Computed values

SrMg5Sn3 (P4/mmm), element: Sr / PBEsol, harmonic / 1D u_rms (Sr, 298 K, PBEsol): 0.138 Å